First-principles data

* monoclinic InAlS3 (#8), -3% [010] uniaxial strain, lateral dimensions fixed: DFT-LDA CBM effective mass 0.37 m₀
* tetragonal Al3PAs2 (#119), [100] axis strained uniaxially by -2.25%: DFT (PBE) ΔE vs. the undeformed cell 4.129 meV per atom, uniaxial stress σ (positive in tension) -2.627 GPa